DFT results

amorphous InGaO_x (In/Ga = 1/2), In atom (bonded to 6 O; 2.39 Å from the defect) at an O vacancy (charge +2; the missing O was bonded to 2 In and 1 Ga; nearest metals Ga at 2.1 Å, In at 2.4 Å, In at 2.7 Å, Ga at 3.0 Å and Ga at 3.4 Å)
functional: LAK on r2SCAN geometries
remark: such values missed their lab check, which had only other elements; a learned potential made the glass
quadrupole coupling C_Q of ¹¹⁵In: -190 MHz

amorphous indium gallium zinc oxide with an atomic ratio of In:Ga:Zn = 4:1:1, In atom (bonded to 5 O; 3.74 Å from the defect) at interstitial H (charge -1; as H on metal; nearest metals Zn at 1.6 Å, In at 1.8 Å, In at 3.0 Å, Ga at 3.2 Å and In at 3.2 Å)
functional: r²SCAN
remark: such values missed their lab check, which had only other elements; a learned potential made the glass; usually not the lowest form at this charge
quadrupole coupling C_Q of ¹¹⁵In: 320 MHz
field-gradient asymmetry η: 0.34

amorphous indium gallium zinc oxide with an atomic ratio of In:Ga:Zn = 10:1:1, In atom (bonded to 5 O at 2.10 to 2.19 Å), quenched, defect-free, sample ID 1
functional: r2SCAN with semicore states
remark: such values missed their lab check, which had only other elements; a learned potential made the glass
quadrupole coupling C_Q of ¹¹⁵In: 204 MHz

amorphous InGaZnO4 of low density (5.53 g/cm³), In atom (bonded to 6 O at 2.11 to 2.32 Å), defect-free, quenched sample 1
functional: r²SCAN
remark: such values missed their lab check, which had only other elements; a learned potential made the glass
quadrupole coupling C_Q of ¹¹⁵In: -158 MHz
field-gradient asymmetry η: 0.35

amorphous InZnO_x (In/Zn = 1/1), In atom (bonded to 5 O at 2.05 to 2.28 Å), quenched, defect-free, sample ID 1
functional: HSE06 on r2SCAN geometries
remark: such values missed their lab check, which had only other elements; a learned potential made the glass
quadrupole coupling C_Q of ¹¹⁵In: 193 MHz

amorphous In-Ga-Zn oxide (In:Ga:Zn = 2:1:1), In atom (bonded to 5 O; 3.38 Å from the defect) at interstitial H (charge +1; as a hydroxyl; nearest metals In at 2.6 Å, Ga at 2.6 Å, In at 2.6 Å, Ga at 2.6 Å and In at 2.9 Å)
functional: LAK on r2SCAN geometries
remark: such values missed their lab check, which had only other elements; a learned potential made the glass; includes a lasting rearrangement of the glass
quadrupole coupling C_Q of ¹¹⁵In: 198 MHz

amorphous indium gallium zinc oxide with an atomic ratio of In:Ga:Zn = 5:1:3, In atom (bonded to 5 O; to 6 O without the defect; 2.50 Å from the defect) at an O vacancy holding one H (charge +1; as H on metal; the missing O was bonded to 3 In and 1 Zn; nearest metals Zn at 1.8 Å, In at 2.2 Å, In at 2.3 Å, In at 2.5 Å and In at 3.6 Å)
functional: HSE06 on r2SCAN geometries
remark: such values missed their lab check, which had only other elements; a learned potential made the glass
quadrupole coupling C_Q of ¹¹⁵In: 190 MHz

amorphous indium gallium zinc oxide with an atomic ratio of In:Ga:Zn = 3:1:1, In atom (bonded to 5 O at 2.06 to 2.35 Å), quenched, defect-free, sample ID 2
functional: LAK on r2SCAN geometries
remark: such values missed their lab check, which had only other elements; a learned potential made the glass
quadrupole coupling C_Q of ¹¹⁵In: -258 MHz

amorphous indium gallium zinc oxide with an atomic ratio of In:Ga:Zn = 2:1:3, In atom (bonded to 6 O at 2.06 to 2.34 Å), quenched, defect-free, sample ID 1
functional: r²SCAN
remark: such values missed their lab check, which had only other elements; a learned potential made the glass
quadrupole coupling C_Q of ¹¹⁵In: -155 MHz
field-gradient asymmetry η: 0.45

amorphous indium gallium zinc oxide with an atomic ratio of In:Ga:Zn = 2:2:1, In atom (bonded to 6 O at 2.06 to 2.39 Å), quenched, defect-free, sample ID 4
functional: r2SCAN with semicore states
remark: such values missed their lab check, which had only other elements; a learned potential made the glass
quadrupole coupling C_Q of ¹¹⁵In: 286 MHz

amorphous In-Ga-Zn oxide (In:Ga:Zn = 4:2:3), In atom (bonded to 5 O at 2.08 to 2.21 Å), defect-free, quenched sample 5
functional: HSE06 on r2SCAN geometries
remark: such values missed their lab check, which had only other elements; a learned potential made the glass
quadrupole coupling C_Q of ¹¹⁵In: -217 MHz

amorphous indium gallium zinc oxide with an atomic ratio of In:Ga:Zn = 2:1:2, In atom (bonded to 6 O at 2.13 to 2.36 Å), quenched, defect-free, sample ID 2
functional: r²SCAN
remark: such values missed their lab check, which had only other elements; a learned potential made the glass
quadrupole coupling C_Q of ¹¹⁵In: 150 MHz
field-gradient asymmetry η: 0.55

amorphous In-Ga oxide (In:Ga = 1:1), In atom (bonded to 6 O at 2.07 to 2.65 Å), defect-free, quenched sample 1
functional: r2SCAN with semicore states
remark: such values missed their lab check, which had only other elements; a learned potential made the glass
quadrupole coupling C_Q of ¹¹⁵In: 247 MHz

amorphous InGaO_x (In/Ga = 3/1), In atom (bonded to 6 O at 2.12 to 2.25 Å), quenched, defect-free, sample ID 4
functional: LAK on r2SCAN geometries
remark: such values missed their lab check, which had only other elements; a learned potential made the glass
quadrupole coupling C_Q of ¹¹⁵In: 172 MHz

amorphous indium gallium zinc oxide with an atomic ratio of In:Ga:Zn = 1:3:2, In atom (bonded to 6 O at 2.11 to 2.28 Å), quenched, defect-free, sample ID 5
functional: HSE06 on r2SCAN geometries
remark: such values missed their lab check, which had only other elements; a learned potential made the glass
quadrupole coupling C_Q of ¹¹⁵In: 123 MHz

amorphous indium gallium zinc oxide with an atomic ratio of In:Ga:Zn = 1:1:2, In atom (with a share of the trapped electrons; neighbours O at 2.17, 2.18 and 2.28 Å; nearest metal Zn at 2.75 Å; 3.66 Å from the defect) at interstitial H (charge -1; as a hydroxyl; nearest metals Zn at 2.5 Å, Zn at 2.5 Å, Zn at 2.6 Å, Ga at 2.7 Å and In at 2.8 Å)
functional: r²SCAN
remark: such values missed their lab check, which had only other elements; a learned potential made the glass; metals trap two of the electrons, and in HSE06 such forms are almost never as stable as charge +1; includes a lasting rearrangement of the glass
quadrupole coupling C_Q of ¹¹⁵In: -386 MHz
field-gradient asymmetry η: 0.38

amorphous In2O3, In atom (bonded to 5 O at 2.06 to 2.22 Å) (the higher in coupling of 2 such), defect-free, quenched sample 3
functional: HSE06 on r2SCAN geometries
remark: such values missed their lab check, which had only other elements; a learned potential made the glass
quadrupole coupling C_Q of ¹¹⁵In: 345 MHz

amorphous indium gallium zinc oxide with an atomic ratio of In:Ga:Zn = 3:2:1, In atom (bonded to 5 O; to 6 O without the defect; 2.28 Å from the defect) at an O vacancy (charge 0; the missing O was bonded to 3 In and 1 Ga; nearest metals Ga at 1.4 Å, In at 1.8 Å, In at 2.3 Å, In at 2.9 Å and Ga at 3.7 Å)
functional: LAK on r2SCAN geometries
remark: such values missed their lab check, which had only other elements; a learned potential made the glass; the structure isn't a minimum in HSE06
quadrupole coupling C_Q of ¹¹⁵In: -211 MHz

amorphous In-Ga-Zn oxide (In:Ga:Zn = 2:3:1), In atom (bonded to 5 O; 2.88 Å from the defect) at an O vacancy holding two H (charge +2; as one H on metal and a hydroxyl; the missing O was bonded to 2 In, 1 Ga and 1 Zn; nearest metals Ga at 1.8 Å, In at 2.2 Å, Zn at 2.5 Å, In at 2.5 Å and In at 3.6 Å)
functional: LAK on r2SCAN geometries
remark: such values missed their lab check, which had only other elements; a learned potential made the glass; the sign means little, as η is near 1
quadrupole coupling C_Q of ¹¹⁵In: -74 MHz